(001) Sc$_2$IrO$_6$ surface (P4$_2$/mnm), 4.7 Å thick film
functional: HSE06
density of states within about 0.2 eV of the Fermi energy: 0.242 states/eV per atom

(110) MgRu$_2$Al$_3$ surface (P4/mmm), 8.7 Å thick film
functional: HISS
work function Φ: 4.43 eV

WMoC (P-3m1)
functional: r2SCAN
length of lattice vector a: 3.051 Å
unit-cell edge length c: 9.305 Å
density: 12.92 g cm⁻³
mean distance to the closest neighbouring atom: 2.113 Å
shortest interatomic distance: 2.108 Å

BaSrGe$_2$ (Pmc2$_1$)
functional: PET-MAD-S 1.6 (machine-learned potential)
remark: without LO-TO splitting
highest Γ-point phonon frequency: 190 cm⁻¹